Calculated properties

1. ClH2LuO2 [P2_1/m, monoclinic]: HSE06 minimum interatomic distance 0.965 Å
2. Bi2HgSn2 [P-1, triclinic], (001) surface, t_film = 5.7 Å: PBEsol average nearest-neighbor distance 2.912 Å, film thickness (nucleus to nucleus) 4.112 Å, minimum interatomic distance 2.874 Å
3. LaIrSn [P-62m], (10-10) surface, 12.9 Å film: HSE06 electron work function 2.77 eV
4. Au8Ge [I4/mmm, tetragonal], (110) surface, t_film = 6.2 Å: HSE03 (remark: doubtful) DOS near EF (about ±0.2 eV) 0.367 states/eV per atom